First-principles data

According to a fit to the RPA's screening (on r2SCAN's bands), SnGa₄Sb₂Te (I4̄2m) has an inverse screening length of 1.13 Å⁻¹.
According to a fit to the RPA's screening (on r2SCAN's bands), HfRb₂F₆ (P3̄m1) has an inverse screening length of 1.42 Å⁻¹.
At the a fit to the RPA's screening (on r2SCAN's bands) level, Cd2B2O5 (P-1) shows an inverse screening length of 1.42 Å⁻¹.
At the a fit to the RPA's screening (on r2SCAN's bands) level, Al₂Ca₂O₅ (Ima2) shows an inverse screening length of 1.44 Å⁻¹.
At the a fit to the RPA's screening (on r2SCAN's bands) level, luzonite-type In₀.₂₅Ga₀.₇₅P shows an inverse screening length of 1.22 Å⁻¹.
According to a fit to the RPA's screening (on r2SCAN's bands), Sn₃SrS₄ (Pm) has an inverse screening length of 1.22 Å⁻¹.
At the a fit to the RPA's screening (on r2SCAN's bands) level, Hf₄NdLa₃O₁₄ (R3̄m) shows an inverse screening length of 1.42 Å⁻¹.
According to a fit to the RPA's screening (on r2SCAN's bands), In₃ScS₆ (R3) has an inverse screening length of 1.27 Å⁻¹.
According to a fit to the RPA's screening (on r2SCAN's bands), RbCOF₃ (P2₁/c) has an inverse screening length of 1.44 Å⁻¹.
At the a fit to the RPA's screening (on r2SCAN's bands) level, β-TaON (P2₁/c) shows an inverse screening length of 1.48 Å⁻¹.
According to a fit to the RPA's screening (on r2SCAN's bands), ordered In₀.₈₇₅Ga₀.₁₂₅P (F4̄3m) has an inverse screening length of 1.20 Å⁻¹.
At the a fit to the RPA's screening (on r2SCAN's bands) level, β-B2O3 (Cmc21) shows an inverse screening length of 1.57 Å⁻¹.
According to a fit to the RPA's screening (on r2SCAN's bands), AlF₃ (C2/m) has an inverse screening length of 1.50 Å⁻¹.
According to a fit to the RPA's screening (on r2SCAN's bands), GeSbTe₃ (R3̄) has an inverse screening length of 1.15 Å⁻¹.
At the a fit to the RPA's screening (on r2SCAN's bands) level, MgCs₂Br₄ (Pnma) shows an inverse screening length of 1.17 Å⁻¹.
According to a fit to the RPA's screening (on r2SCAN's bands), WMg₃O₆ (P2₁/c) has an inverse screening length of 1.41 Å⁻¹.
According to a fit to the RPA's screening (on r2SCAN's bands), GaZn₂AgSe₄ (I4̄2m) has an inverse screening length of 1.22 Å⁻¹.
According to a fit to the RPA's screening (on r2SCAN's bands), CdAg₂GeS₄ (Pmn2₁) has an inverse screening length of 1.25 Å⁻¹.
At the a fit to the RPA's screening (on r2SCAN's bands) level, Ga7SbSe20 (Cm) shows an inverse screening length of 1.18 Å⁻¹.
According to a fit to the RPA's screening (on r2SCAN's bands), V₂BaO₆ (C222) has an inverse screening length of 1.32 Å⁻¹.
At the a fit to the RPA's screening (on r2SCAN's bands) level, Y₂SiO₅ (C2/c) shows an inverse screening length of 1.37 Å⁻¹.
At the a fit to the RPA's screening (on r2SCAN's bands) level, InAuZr (F4̄3m) shows an inverse screening length of 1.33 Å⁻¹.
At the a fit to the RPA's screening (on r2SCAN's bands) level, K₂In₂B₂P₄O₁₈H₂ (P1̄) shows an inverse screening length of 1.42 Å⁻¹.
According to a fit to the RPA's screening (on r2SCAN's bands), 1:2 ordered perovskite Nb₂MgBa₃O₉ has an inverse screening length of 1.42 Å⁻¹.
At the a fit to the RPA's screening (on r2SCAN's bands) level, Ta₂MgO₆ (P4₂/mnm) shows an inverse screening length of 1.40 Å⁻¹.
At the a fit to the RPA's screening (on r2SCAN's bands) level, NASICON-type RbZr₂As₃O₁₂ shows an inverse screening length of 1.27 Å⁻¹.
At the a fit to the RPA's screening (on r2SCAN's bands) level, ordered Bi₂Te₂.₅S₀.₅ (R3̄m) shows an inverse screening length of 1.16 Å⁻¹.
According to a fit to the RPA's screening (on r2SCAN's bands), AlZnSbTe (R3m) has an inverse screening length of 1.15 Å⁻¹.
According to a fit to the RPA's screening (on r2SCAN's bands), SnAl₈Cd₇Sb₈Te₈ (P1) has an inverse screening length of 1.13 Å⁻¹.
According to a fit to the RPA's screening (on r2SCAN's bands), Ba₃Sb₂O₈ (R3̄m) has an inverse screening length of 1.35 Å⁻¹.
According to a fit to the RPA's screening (on r2SCAN's bands), wurtzite AlN (P63mc) has an inverse screening length of 1.39 Å⁻¹.
At the a fit to the RPA's screening (on r2SCAN's bands) level, M-TaYO₄ (C2/c) shows an inverse screening length of 1.46 Å⁻¹.